DFT results

| crystal | symmetry | method | result |
|---|---|---|---|
| β-NaAlO$_{2}$ | - | r²SCAN | clamped-ion dielectric permittivity ε(∞) 2.49; lowest optical phonon frequency 128 cm-1; highest zone-centre phonon wavenumber with the longitudinal-optical (LO) correction 922 cm-1; reciprocal effective permittivity for polarons (1/ε∞ − 1/ε0) 0.220 |
| Cd2SbI | P41212 | r2SCAN+rVV10 | ΔH$_{f}$ -0.2 eV per atom |